Calculated properties

According to DFT (r2SCAN), Ni7PdAu6Al2 [C2] has a mixing enthalpy with respect to I4/mmm Pd4Au3Al and I4/mmm Ni4Au3Al of 10.09 meV per atom.